Computed values

[r2SCAN+rVV10] monoclinic HfO₂(1̄11) fluorinated to 18.3 F atoms/nm², surface F atom (bonded to 3 Hf; 3.6 Å below the adsorbate-free surface's top heavy atom; one of 2 alike) beside intact adsorbed NMe3, coverage 0.76 per nm² (remark: the surface is metastable, as it has a lower form; a bond of the surface opens): shortest bond length F-Hf = 2.13 Å, longest bond length F-Hf = 2.49 Å